First-principles data

Rh (rhodium metal) [Fm-3m], substitutional-interstitial Al-H pair (Al on the Rh site), 108-site supercell, 4.25 Å apart, sharing 1 host neighbour, H beside 6 Rh by r2SCAN → shortest H-Rh distance 1.94 Å